| Compound | Symmetry | System | Functional | CBM effective mass [m_0] |
|---|---|---|---|---|
| Ge1 O4 Si1 | I-4m2, No. 119 | using the ZrSiO4 cell parameters | GGA-PBEsol | 0.23 |